First-principles data

rev-vdW-DF2 gives CH3 on Ru(10-15) with 1.2 DMBD nm⁻² preadsorbed (1.69 nm² cell, dmbd: 2,3-dimethylbutadiene) a shortest C–Ru bond length between adsorbate and surface of 2.15 angstrom and a length of the longest C-H bond within the adsorbed species of 1.15 angstrom.